compound; case; functional; remark; result
β-Si3N4(0001) with 6.0 NH2 and 6.0 NH per nm²; reaction N-H* + WCl5 → N-WCl4* + HCl (first ligand exchange), 1.50 nm² cell; transition-state theory on HSE06-D3(BJ)//r²SCAN+rVV10 with a ωB97M-V cluster correction; "r2SCAN+rVV10 missed its lab check on barriers; a lower path may exist"; "log10 k_int (k_int in s⁻¹, from an intermediate) at 100 °C 5.0; log10 k_int (k_int in s⁻¹, from an intermediate) at 200 °C 6.6; log10 k_int (k_int in s⁻¹, from an intermediate) at 300 °C 7.6; log10 k_int (k_int in s⁻¹, from an intermediate) at 400 °C 8.3"
H-transfer step from adsorbed BH2Cl to the Mo(321) surface, BH2Cl* → BHCl* + H*; -; harmonic transition-state theory on RPBE//rev-vdW-DF2; further bonds break past the saddle; "log₁₀ of the forward rate constant kf (s⁻¹) at 200 °C 10.6; log₁₀ of the forward rate constant kf (s⁻¹) at 300 °C 11.1; log₁₀ of the forward rate constant kf (s⁻¹) at 400 °C 11.5; log10 of the reverse rate constant in s⁻¹ at 300 °C, per site at unit coverages 8.3; log10 of the reactive uptake coefficient per gas-surface collision at T = 300 °C 0.0"
gaseous Mg(O2CH)2; name: bis(formato)magnesium; binary-encounter-Bethe (BEB) theory on Hartree-Fock orbitals with an ωB97M-V threshold; not checked against measurements; "total electron-impact ionization cross section at 100 eV 10.3 Å²; total electron-impact ionization cross section at 200 eV 8.89 Å²; total electron-impact ionization cross section at 500 eV 5.58 Å²; total electron-impact ionization cross section at 1000 eV 3.48 Å²"
SiMe4 adsorbed on hydroxylated monoclinic HfO2(-111), with 2.3 terminal OH, 2.3 bridging OH and 2.3 H2O per nm²; coverage 0.76 per nm², intact; HSE06-D3//r²SCAN+rVV10; not checked against measurements; E_ads (negative for stable adsorption) -0.63 eV
H-transfer step from adsorbed CH3NC(CH)O to the Ru(10-11) surface, CH3NC(CH)O* → CH3NC(C)O* + H*; -; rev-vdW-DF2; -; "C-H bond length in the transition state (breaking bond) 1.49 Å; imaginary frequency of the transition state (magnitude, rigid slab) 730 cm⁻¹; net Bader charge on the adsorbate in the activated complex -0.95 e; ZPVE correction to the forward barrier height -0.18 eV"
cyclo[CCHCHCHCHCH]* to cyclo[CCCHCHCHCH]* + H* over Ru/Si-terminated CsCl-type RuSi(110); -; rev-vdW-DF2; -; "C-H bond length in the transition state (breaking bond) 1.69 Å; imaginary frequency of the transition state (magnitude, rigid slab) 537 cm⁻¹; net Bader charge on the adsorbate in the activated complex -0.88 e; ZPVE correction to the forward barrier height -0.15 eV"
low-density amorphous InGaZnO4 (4.75 g/cm³); "In atom (bonded to 5 O; to 6 O without the defect; 2.42 Å from the defect) at an O vacancy (charge +2; the missing O was bonded to 2 In and 1 Zn; nearest metals In at 2.2 Å, Zn at 2.3 Å, In at 2.4 Å, Ga at 3.2 Å and In at 3.5 Å)"; r²SCAN; "such values missed their lab check, which had only other elements; a learned potential made the glass; includes a lasting rearrangement of the glass; the sign means little, as η is near 1"; "C_Q (e²qQ/h) of ¹¹⁵In -157 MHz; quadrupolar asymmetry parameter ηQ 0.91"
native oxide of tungsten, modeled as amorphous WO3 with 4.1 OH per nm²; "reaction MoCl5 → MoCl4* + Cl* at a full inhibitor layer of bis(dimethylamino)dimethylsilane (bound by SiMe2(NMe2)2 + 2 H* → SiC4H13N* + C2H7N; 2.0 per nm²), 1.46 nm² supercell"; r²SCAN+rVV10; "not checked against measurements; from a constrained structure, not a true saddle; one patch of a glass that a learned potential made; the reference layer relaxed to a lower form"; surface reaction barrier starting from the adsorbed state 0.31 eV